Simulation summary

According to HSEsol, the (100) surface of ordered AlP₀.₅As₀.₅ (Pmn2₁) (7.9 Å thick) has a calculated band gap of 1.87 eV.